Calculated properties

| Formula | Symmetry | Functional | Result |
|---|---|---|---|
| SrIrGa | C2/m | r2SCAN | quadrupole coupling size (Ir) 51.5 MHz; highest NQR line (Ir) 26.2 MHz |
| B1 Ba1 Ir1 | Cmce, No. 64 | r2SCAN | quadrupole coupling size (Ir) 1062 MHz; highest NQR line (Ir) 535 MHz |
| Au1 Pd1 Sb1 | I4mm, No. 107 | r2SCAN | quadrupole coupling size (Au) 173 MHz; highest NQR line (Au) 86.4 MHz |
| Au1 Co2 Ti3 | P4/mmm, No. 123 | r2SCAN | quadrupole coupling size (Au) 152 MHz; highest NQR line (Au) 75.9 MHz |
| Au3 Hf3 Ir2 | P-62m, No. 189 | r2SCAN | quadrupole coupling size (Ir) 421 MHz; highest NQR line (Ir) 211 MHz; field gradient Vzz (Au) 28.7 ×10²¹ V/m²; field gradient's asymmetry (Au) 0.25; quadrupole coupling size (Au) 380 MHz; highest NQR line (Au) 192 MHz |
| Au1 Sc1 | P21/m, No. 11 | r2SCAN | quadrupole coupling size (Au) 325 MHz; highest NQR line (Au) 162 MHz |
| Au2 Eu1 | Imma, No. 74 | r2SCAN | quadrupole coupling size (Au) 271 MHz; highest NQR line (Au) 136 MHz |
| CaIrO3 | R-3c | r2SCAN | quadrupole coupling size (Ir) 169 MHz; highest NQR line (Ir) 84.6 MHz |
| Au1 Rb2 Se4 Ta1 | Fddd, No. 70 | r2SCAN+rVV10 | quadrupole coupling size (Au) 174 MHz; highest NQR line (Au) 87.4 MHz; field gradient's asymmetry (Ta) 0.24 |
| Au1 Ba2 P2 Pd1 | P-6m2, No. 187 | r2SCAN+rVV10 | quadrupole coupling size (Au) 663 MHz; highest NQR line (Au) 332 MHz |
| Ca1 Ir1 La3 | P-1, No. 2 | r2SCAN | quadrupole coupling size (Ir) 568 MHz; highest NQR line (Ir) 285 MHz |
| SrIr2Sb2 | C2/m | r2SCAN | quadrupole coupling size (Ir) 248 MHz; highest NQR line (Ir) 125 MHz |